{"compound": "clean Al(110) surface after addition of 8.9 F/nm²", "system": "recoil ejection of AlF from the surface, kick along the outward normal to the group AlF as a whole, which has 4 Al-F and 1 Al-Al bonds to the surface and whose Al lies 1.43 Å below the highest atom, 0.90 nm² cell at 0 K", "method": "r²SCAN molecular dynamics", "remark": "this method missed its lab check on differences between elements' cohesive energies; the threshold for a recoil of one of its atoms alone could be quite different", "minimum recoil energy for ejection [eV]": 11.4, "threshold recoil energy normalized to the frozen-atom removal energy": 1.37}
{"compound": "reconstructed clean monoclinic HfO₂(001) in which each replaced O then gave way to 2 Br, at 0.9 per nm²", "system": "recoil ejection of HfBr from the surface, kick along the outward normal to the group HfBr as a whole with ligands that it shared with its neighbours, which has 4 Hf-O and 1 Hf-Br bonds to the surface and whose Hf lies 1.93 Å below the highest atom, 1.06 nm² cell at 0 K", "method": "r²SCAN molecular dynamics", "remark": "not checked against measurements; may be off, as the trajectory didn't conserve energy well; it passes close to another atom; a weaker kick sends it skimming sideways, and might free it in the end; the threshold for a recoil of one of its atoms alone could be quite different", "threshold recoil energy for ejection of Hf as HfBrO₂ [eV]": 21.4}
{"compound": "clean Mo(110) surface after addition of 4.8 S/nm²", "system": "recoil ejection of Mo from the surface, θ = 0° kick along the outward normal to Mo, anchored by 10 Mo-Mo and 1 Mo-S bonds, 1.83 Å below the highest atom, 0.84 nm² cell, 0 K", "method": "r²SCAN molecular dynamics", "remark": "this method missed its lab check on differences between elements' cohesive energies; it probably has to squeeze past another atom", "minimum recoil energy for ejection [eV]": 7.56, "threshold recoil energy normalized to the frozen-atom removal energy": 1.06}